DFT results

When the point defect Zn_Si in beta-silicon nitride (charge 0, spin 1, about Cs symmetry, nucleus: N with 2 Si at 1.73 Å and 1 Zn at 1.99 Å, 3.05 Å from the atom with the most spin) is calculated with r2SCAN on HSE06 geometries, the quadrupolar coupling constant CQ for nitrogen-14 is 2.94 MHz and the integrated spin magnetization in the atom's Voronoi volume is 0.545 electrons.